Simulation summary

Compound; Symmetry; System; Functional; Lowest optical-branch frequency at the BZ center (negative for an imaginary mode) [1/cm]
TiNi2In; Fm-3m; -; r²SCAN; 119.8
Ti2TaVC4 (titanium tantalum vanadium carbide); P2/m, No. 10; -; PET-OMat-S (machine-learned potential); 160.0
tetragonal SrTiO3; I4/mcm; +2.4% shear strain between [110] and [001]; r²SCAN; -101.2
intermetallic Co2Pt8ZnCd; I4/mmm, No. 139; -; GGA-PBEsol; 57.65
Ti3C; R-3c; on the lattice of Ti3O; HSE; -159.9
Rh3Ir; Pm-3m; +3% uniaxial strain along [001], other dimensions held; PET-OMat-S (machine-learned potential); 124.5
TiRuFeGe; F-43m; +1.5% uniaxial strain along [001]; PET-OMat-S (machine-learned potential); 208.4
Ag4O3 (silver oxide); I4_1/amd, No. 141; -; MACE-MPA-0 (machine-learned potential); 13.69